First-principles data

[SevenNet-0 (machine-learned potential)] In2GaAlO6 [Cm], -1% biaxial strain in the (001) plane: energy difference ΔE with respect to the unstrained lattice = 1.471 meV atom⁻¹, average in-plane stress (σxx + σyy)/2 (tensile > 0) = -1.986 GPa
[rev-vdW-DF2] gray selenium, under uniaxial strain of -2.25% in the [11-20] direction (remark: doubtful: it relaxed to a cell whose proportions differ from the given one's by over 8%): electron effective mass m* = 0.09 m_0